Computed values

[r²SCAN+rVV10] K4HCl2F [P2/m]: electron effective mass m_n* (density of states) = 0.97 m₀, N_c at room temperature = 2.4e+19 cm^-3, energy difference between the first and second conduction bands = 0.96 eV, m_h* = 7.3 m₀, density of states effective mass of holes = 8.6 m₀, valence band effective density of states N_v at room temperature = 6.4e+20 cm^-3
[r²SCAN] orthorhombic La₂SbS₅Br [Pnma]: electron effective mass m_n* (density of states) = 2.0 m₀, N_c at room temperature = 7.1e+19 cm^-3, energy difference between the first and second conduction bands = 0.00 eV, m_h* = 1.7 m₀, density of states effective mass of holes = 5.9 m₀, valence band effective density of states N_v at room temperature = 3.6e+20 cm^-3
[r²SCAN+U+rVV10] Cs2MoBr5Cl [Fmm2]: electron effective mass m_n* (density of states) = 2.7 m₀, N_c at room temperature = 1.1e+20 cm^-3, energy distance to the next-lowest conduction band with the same spin orientation = 1.25 eV, m_h* = 2.9 m₀, density of states effective mass of holes = 4.5 m₀, valence band effective density of states N_v at room temperature = 2.4e+20 cm^-3
[r²SCAN] monoclinic Ag₃VS₄ [C2/c]: electron effective mass m_n* (density of states) = 1.5 m₀, N_c at room temperature = 4.6e+19 cm^-3, energy difference between the first and second conduction bands = 0.00 eV, m_h* = 1.6 m₀, density of states effective mass of holes = 2.7 m₀, valence band effective density of states N_v at room temperature = 1.1e+20 cm^-3